Calculated properties

Task: estimate the HSE result for t-phase ZrO2 (space group P42/nmc) with 3.12 cation% Ca and 6.25 cation% Ta (stress-free, one quasi-random Zr29Ta2CaO64 cell) (remark: not checked against measurements).
Answer: direction-averaged optical permittivity 4.71

Q: What does DFT-LDA give for tetragonal (P42/nmc) Hf0.5Zr0.5O2 with W on 6.25% of the cation sites and compensating vacancies on 3.12% of the cation sites (stress-free, one quasi-random Zr15Hf14W2O64 cell) (remark: not checked against measurements; the tetragonal cell is distorted, and is tetragonal only on average)?
A: The direction-averaged optical permittivity is 5.41.

Task: estimate the DFT-LDA result for polar orthorhombic (Pca21) ZrO2 with N on 1.56% of the anion sites and F on 1.56% of the anion sites (stress-free, Zr32O62NF cell) (remark: not checked against measurements).
Answer: direction-averaged optical permittivity 5.52

Q: What does DFT-LDA give for vacancy-compensated Zn-doped Hf0.5Zr0.5O2 (monoclinic, P21/c) with 3.12% Zn on cation sites and 1.56% vacancies on O sites (stress-free, one quasi-random Zr16Hf15ZnO63 cell) (remark: not checked against measurements)?
A: The direction-averaged optical permittivity is 5.10.

Task: estimate the r²SCAN result for (Gd, Ta) co-doped monoclinic Hf0.5Zr0.5O2 (P21/c) with 12.5% Gd and 12.5% Ta on the cation sites (stress-free, one quasi-random Hf12Zr12Gd4Ta4O64 cell) (remark: not checked against measurements).
Answer: direction-averaged optical permittivity 4.75

Task: estimate the DFT-LDA result for P42/nmc tetragonal Hf0.5Zr0.5O2, Er on 6.25% of cation sites, compensating O vacancies on 1.56% of O sites (stress-free, one quasi-random Hf15Zr15Er2O63 cell) (remark: not checked against measurements).
Answer: direction-averaged optical permittivity 5.35

Q: What does r2SCAN+rVV10 give for tetragonal (P42/nmc) Hf0.5Zr0.5O2 with Gd on 6.25% of the cation sites and compensating vacancies on 1.56% of the O sites (clamped to the polar phase's (111) plane at -3% biaxial strain, in its own lowest orientation, one quasi-random Hf15Zr15Gd2O63 cell) (remark: not checked against measurements; the tetragonal cell is distorted, and is tetragonal only on average)?
A: The direction-averaged optical permittivity is 4.79.

Q: What does HSE give for m-phase HfO2 (P21/c) with a tin content of 12.5% of all cations (stress-free, one quasi-random Hf28Sn4O64 cell) (remark: not checked against measurements)?
A: The direction-averaged optical permittivity is 4.25.

Task: estimate the HSE result for silicon-doped tetragonal-phase ZrO2 (P42/nmc), doping level 18.8% of cation sites (stress-free, one quasi-random Zr26Si6O64 cell) (remark: not checked against measurements; the tetragonal cell is distorted, and is tetragonal only on average).
Answer: direction-averaged optical permittivity 4.40

Task: estimate the r²SCAN result for P42/nmc tetragonal Hf0.5Zr0.5O2, Ga on 12.5% of cation sites, compensating O vacancies on 3.12% of O sites (clamped to the polar phase's (001) plane at +2% biaxial strain, in its own lowest orientation, one quasi-random Hf14Zr14Ga4O62 cell) (remark: not checked against measurements; the tetragonal cell is distorted, and is tetragonal only on average).
Answer: direction-averaged optical permittivity 4.63

Task: estimate the r2SCAN+rVV10 result for monoclinic (P21/c) Hf0.5Zr0.5O2 with Ge on 25% of the cation sites (stress-free, one quasi-random Hf12Zr12Ge8O64 cell) (remark: not checked against measurements; the monoclinic phase is strongly distorted).
Answer: direction-averaged optical permittivity 4.63

Task: estimate the r²SCAN result for monoclinic (P21/c) HfO2 with Gd on 6.25% of the cation sites, Sc on 6.25% of the cation sites and compensating vacancies on 3.12% of the O sites (stress-free, one quasi-random Hf28Gd2Sc2O62 cell) (remark: not checked against measurements).
Answer: direction-averaged optical permittivity 4.46

Task: estimate the r2SCAN+rVV10 result for (Sc, Ta) co-doped monoclinic HfO2 (P21/c) with 6.25% Sc and 6.25% Ta on the cation sites (stress-free, one quasi-random Hf28Sc2Ta2O64 cell) (remark: not checked against measurements).
Answer: direction-averaged optical permittivity 4.65

Q: What does DFT-LDA give for m-phase ZrO2 (P21/c) with a cerium content of 9.38% of all cations (stress-free, one quasi-random Zr29Ce3O64 cell) (remark: not checked against measurements)?
A: The direction-averaged optical permittivity is 5.50.

Task: estimate the GGA-PBEsol result for tetragonal (P42/nmc) Hf0.5Zr0.5O2 with Al on 6.25% of the cation sites and compensating vacancies on 1.56% of the O sites (stress-free, one quasi-random Hf15Zr15Al2O63 cell) (remark: not checked against measurements; the cell is held, and may deform if free).
Answer: direction-averaged optical permittivity 5.23

Q: What does r²SCAN give for P21/c Hf0.5Zr0.5O2 co-doped with 6.25% Ga on the cation sublattice and 3.12% F on the anion sublattice (stress-free, one quasi-random Hf15Zr15Ga2O62F2 cell) (remark: not checked against measurements)?
A: The direction-averaged optical permittivity is 4.60.

Q: What does HSE give for m-phase ZrO2 (P21/c) with a carbon content of 12.5% of all cations (stress-free, one quasi-random Zr28C4O64 cell) (remark: not checked against measurements)?
A: The direction-averaged optical permittivity is 4.17.

Q: What does GGA-PBEsol give for tetragonal (P42/nmc) HfO2 with Sc on 6.25% of the cation sites and compensating vacancies on 1.56% of the O sites (clamped to the polar phase's (111) plane at 0% biaxial strain, in its own lowest orientation, one quasi-random Hf30Sc2O63 cell) (remark: not checked against measurements; the tetragonal cell is distorted, and is tetragonal only on average)?
A: The direction-averaged optical permittivity is 5.10.

Q: What does GGA-PBEsol give for monoclinic (P21/c) Hf0.5Zr0.5O2 with Y on 6.25% of the cation sites, Ce on 3.12% of the cation sites and compensating vacancies on 1.56% of the O sites (stress-free, one quasi-random Zr15Hf14Y2CeO63 cell) (remark: not checked against measurements)?
A: The direction-averaged optical permittivity is 5.11.

Task: estimate the HSE result for (Sc, W) co-doped monoclinic Hf0.5Zr0.5O2 (P21/c) with 6.25% Sc and 3.12% W on the cation sites (stress-free, one quasi-random Zr15Hf14Sc2WO64 cell) (remark: not checked against measurements).
Answer: direction-averaged optical permittivity 4.43

Q: What does r2SCAN+rVV10 give for tetragonal (P42/nmc) ZrO2 with Zn on 6.25% of the cation sites and compensating vacancies on 3.12% of the O sites (stress-free, one quasi-random Zr30Zn2O62 cell) (remark: not checked against measurements)?
A: The direction-averaged optical permittivity is 5.00.

Task: estimate the r2SCAN+rVV10 result for tetragonal ZrO2 (P42/nmc) doped with nitrogen on 3.12% of the anion sites, charge-balanced by oxygen vacancies on 1.56% of the O sites (clamped to the polar phase's (001) plane at 0% biaxial strain, in its own lowest orientation, Zr32O61N2 cell) (remark: not checked against measurements).
Answer: direction-averaged optical permittivity 5.18

Task: estimate the r²SCAN result for P42/nmc Hf0.5Zr0.5O2 containing 6.25 cation% La, compensating O vacancies on 1.56% and further uncompensated O vacancies on 3.12% of the O sites (stress-free, one quasi-random Hf15Zr15La2O61 cell) (remark: not checked against measurements; the tetragonal cell is distorted, and is tetragonal only on average).
Answer: direction-averaged optical permittivity 5.26

Q: What does GGA-PBEsol give for vacancy-compensated Cr-doped HfO2 (monoclinic, P21/c) with 6.25% Cr on cation sites and 1.56% vacancies on O sites (stress-free, one quasi-random Hf30Cr2O63 cell) (remark: not checked against measurements)?
A: The direction-averaged optical permittivity is 5.02.